Crystal & Symmetry & System & Method & Remark & Surface formation energy [J/m2] \\
\hline
hexagonal Ba-Pt-Au compound Ba$_3$Pt$_7$Au$_8$ & P$\bar{6}$2m, No. 189 & (11$\bar{2}$0) facet & DFT-r2SCAN & - & 1.19 \\
orthorhombic Ti-Cu-Au compound Ti$_4$CuAu$_3$ & Pmm2, No. 25 & (011) facet & DFT-PBEsol & - & 1.93 \\
B-β caesium tin iodide & - & (102) facet & r²SCAN+rVV10 & - & 0.21 \\
cubic palladium thallium antimonide (Pd$_4$TlSb$_{12}$) & Im$\bar{3}$, No. 204 & (100) facet & DFT-r2SCAN & perhaps lowered by a distortion & 0.43 \\
rhombohedral Cu-Au-Be compound CuAu$_3$Be$_4$ & R3, No. 146 & (0001) facet & DFT-r2SCAN & - & 1.32 \\
ZrGa2 & I41/amd & (114) surface & DFT-r2SCAN & - & 1.46 \\
monoclinic CaLaO$_6$SrTa & P2$_1$, No. 4 & (100) facet & DFT-r2SCAN & - & 1.17 \\
orthorhombic Pt-Cu compound Pt$_2$Cu & Pnma, No. 62 & (203) facet & r²SCAN+rVV10 & - & 2.05 \\
A15 triniobium germanide & - & (111) facet & DFT-r2SCAN & - & 2.03 \\
orthorhombic hafnium carbodiimide & Pbcn, No. 60 & (001) facet & DFT-r2SCAN & - & 0.53 \\
TiNbNi6 & Pmm2 & (100) surface, no spin & DFT-r2SCAN & - & 2.34 \\
TaNiB & Cmcm & (111) surface, no spin & DFT-r2SCAN & - & 2.83 \\
tetragonal yttrium nickel rhodium antimonide (Y$_3$Ni$_2$RhSb$_3$) & I$\bar{4}$m2, No. 119 & (100) facet, NSP calculation & DFT-r2SCAN & - & 1.27 \\
ordered Hf0.5Ti0.5Ga2 & I-4m2, no. 119 & (116) slab & DFT-r2SCAN & - & 1.29 \\
rhombohedral magnesium nickel rhodium silicide (Mg$_6$Ni$_{13}$Rh$_3$Si$_7$) & R3m, No. 160 & (11$\bar{2}$0) facet, NSP calculation & DFT-r2SCAN & - & 1.80 \\
orthorhombic silicon(II) chloride & Cmcm, No. 63 & (310) facet & r²SCAN+rVV10 & perhaps lowered by a distortion & 0.07 \\